Simulation summary

crystal  space group  system  functional  remark  A_iso(³⁹K) [MHz]  anisotropic ³⁹K hyperfine constant b (A∥ = a + 2b) [MHz]
wurtzite aluminum nitride  P6₃mc  K incorporated on the Al sublattice, charge -1, spin 1/2, about Cs symmetry, nucleus: K with 5 N at 2.29 to 3.10 Å, part of the defect, 2.29 Å from the atom with the most spin  DD-PBE0 on HSE06 geometries  the isotropic part lacks core polarization  13.5  7.48